isolated Os adatom on the clean, Ti-terminated TiN(111) surface by rev-vdW-DF2 → distance to the nearest Ti atom (at the easiest hop's saddle) 2.32 Å, height above the clean surface's outermost atom (at the easiest hop's saddle) 1.78 Å, Bader charge (at the easiest hop's saddle) -1.25 e, magnitude of its Hirshfeld spin moment (at the easiest hop's saddle) 0.04 μB